Q: What does r2SCAN + spin-orbit coupling give for free holes in TiBaF6 (R-3m)?
A: The max. power factor/τ (T = 300 K) is 9.7 ×10¹⁰ W/(m K² s), the max. power factor/τ (T = 600 K) is 22 ×10¹⁰ W/(m K² s) and the max. power factor/τ (T = 900 K) is 28 ×10¹⁰ W/(m K² s).

Task: estimate the r2SCAN+rVV10 result for SnS2 (R-3m).
Answer: energy above the ground-state hull 0.0 meV atom⁻¹, energy of cohesion 3.73 eV/atom, D_calc 4.38 g/cm³ and formation energy per atom including spin-orbit coupling -0.516 eV/atom
Experiment gives SnS2 (P-3m1) a cohesive energy of 3.49 eV per atom (heats of formation) and a formation enthalpy of -0.5307 eV/atom (298 K). Experiment gives SnS2 (hexagonal, P-3m1) a density of 4.5 g/cm³.

Q: What does HSE06 + spin-orbit coupling give for n-type carriers in Ag2SrO2 (I41/amd)?
A: The Seebeck coefficient at 300 K and a carrier concentration of 1e+18 cm⁻³ is -510 μV K⁻¹, the Seebeck coefficient at 300 K and a carrier concentration of 1e+19 cm⁻³ is -313 μV K⁻¹, the Seebeck coefficient at 300 K and a carrier concentration of 1e+20 cm⁻³ is -130 μV K⁻¹ and the Seebeck coefficient at 300 K and a carrier concentration of 1e+21 cm⁻³ is -30 μV K⁻¹.

Task: estimate the hybrid DFT (HSE06) result for the Ga 2p3/2 core level of Cu2Ga2Se3S (C2).
Answer: binding energy below the valence band edge 1114.31 eV